First-principles data

magnesium hexafluorostannate (P-31c) by DFT (LDA) => computed smallest direct gap 4.990 eV
C8H6N2O2Se4 (P-1), same cell size and shape as C8H6N2O2S4 by HSE06+D3(BJ) => computed band gap 1.12 eV
Cs2CeBr6 (P-3m1) by PET-OMat-S (machine-learned potential) => energy of formation -1.92 eV/atom
Pb7S3Se3Te (R3m) by DFT-HSE06 => computed band gap 0.82 eV
Mg2MnCdSeTe3 (Pm) by DFT-HSE06 (remark: not the ground state) => computed band gap 2.11 eV
LuNbS4 (C2/c) by DFT-PBEsol (remark: doubtful: the gap is so narrow that the bands may be crossed or inverted) => computed band gap 0.04 eV
theta-Al2Cu (I4/mcm) by DFT-r2SCAN => density of states within about 0.4 eV of the Fermi level 0.318 states/eV per atom
TiMnAs (P-62m) by DFT-PBEsol => volume 13.3 Å³/atom
Ba2TiSnO6 (P4/mmm), +5.4% shear deformation between [001] and [110] by DFT-HSE06 => mean electron mass 0.39 m_e
ordered Sn0.5Ge0.5Se (R-3m), [11-20] axis strained uniaxially by +1% by DFT-r2SCAN => volume 24.7 Å³/atom
Hf2CoAl3 (P63/mmc) by DFT-HSE06 (remark: doubtful) => bulk modulus 124 GPa
ZrMoWO8 (Cm), [010] axis strained uniaxially by +0.75% by evGW0@PBEsol => computed band gap 4.98 eV